Simulation summary

Q: What does r2SCAN shifted to the HSE06 gap give for Ra3SrCa2Mo2O12 (P-4m2)?
A: The direct absorption edge (α = 1 μm⁻¹) is 3.86 eV, the computed energy difference ΔE (absorption onset minus band gap) is 0.42 eV, the direct absorption edge (α = 10 μm⁻¹) is 3.99 eV, the direct absorption coefficient at 589 nm is 0.00 per μm and the photovoltaic efficiency limit of a 0.5 μm film from direct optical transitions is 0.4 %.

Task: estimate the r2SCAN result for Co3CuN (Pm-3m, #221).
Answer: magnetization 1.11 T and degree of spin polarisation at the Fermi energy -50 %